First-principles data

[HSE06+D3] monoclinic AgHg₂InS₄ (silver mercury indium sulfide) in Cm: calculated Eg = 0.74 eV